HSE12 gives a (10-11) slab of corundum-type vanadium(III) oxide (6.0 Å film) (remark: doubtful: this k-mesh is coarse for a metal) a CBM depth below vacuum of 4.00 eV.

HSE predicts that a (001) slab of monoclinic yttrium disulfide (P2_1/c) (15.4 Å film) has a CBM depth below vacuum of 3.70 eV.

HSE predicts that a (0001) slab of rhombohedral lanthana (R-3c) (5.1 Å film) has a CBM depth below vacuum of 0.81 eV. Experiment gives La2O3 (P-3m1) an electron affinity of 1.9 eV.

r²SCAN gives the (010) surface of Mg2SiO4 (Fddd) (4.7 Å film) a CBM depth below vacuum of 3.28 eV.

HSE predicts that a (100) slab of orthorhombic HgGeSe (Pmn2_1) (11.6 Å film) has a CBM depth below vacuum of 4.23 eV.

DFT-LDA gives a (111) slab of vacancy-ordered double perovskite cesium hexabromostannate (18.7 Å film) a CBM depth below vacuum of 5.05 eV.

HISS predicts that a (010) slab of orthorhombic RbH2OF (Pnma) (8.3 Å film) has a CBM depth below vacuum of 0.73 eV.

GGA-PBEsol gives a (110) slab of monoclinic TlBeCl3 (C2/m) (13.5 Å film) a CBM depth below vacuum of 2.68 eV.